| compound | symmetry | case | theory | result |
|---|---|---|---|---|
| Y3Os4Fe4C6 | Fmmm, no. 69 | - | PBE | lattice constant a 5.287 Å; lattice constant b 9.590 Å; lattice constant c 16.31 Å |
| BST50 | Amm2, no. 38 | +3% biaxial strain in the (001) plane | PBEsol | longest distance from Sr to its first shell of neighbours 2.877 Å; strain normal to the (001) plane -1.496 % |
| La5YO9 | Cm, no. 8 | -3.6% biaxial strain in the (010) plane, other dimensions held | PBEsol | energy relative to the unstrained cell 37.36 meV/atom; mean in-plane stress, positive in tension -11.32 GPa |
| BaCaSn2O6 | P4/mmm, no. 123 | - | PBE | mean electron mass 0.17 electron masses |
| LuGa2AlO6 | R3, no. 146 | - | PBEsol | theoretical band gap 3.4 eV |
| PdPtSn2 | Pmn21, no. 31 | +1.5% shear strain between [010] and [100] | PBEsol | density of states within about 0.2 eV of the Fermi level 0.249 states/eV per atom; energy relative to the unstrained cell 1.093 meV/atom; shear stress 1.210 GPa |
| gallium(II) sulfide | - | two-dimensional crystal, -0.8% uniaxial strain in its plane, at right angles to a shortest lattice vector | PBE | electron affinity 3.8 eV |
| Ca2SrTi3O9 | Amm2, no. 38 | -4.5% uniaxial strain along [100] | PBEsol | mean electron mass 0.72 electron masses |
| ordered GeS0.5Se0.5 | - | two-dimensional crystal, +1.2% biaxial strain in its plane | r2SCAN | theoretical smallest direct gap 1.378 eV |
| NaLiSb2F12 | R-3m, no. 166 | +1.6% biaxial strain in the (10-10) plane, other dimensions held | RPBE | mean electron mass 1.17 electron masses |
| BaNiO3-type barium zirconium selenide | - | at 2 GPa | LAK | theoretical band gap 0.0 eV |
| Al3PAs2 | P3m1, no. 156 | +1.5% shear strain between [11-20] and [0001] | HSE06+D3(BJ) | theoretical band gap 2.0 eV |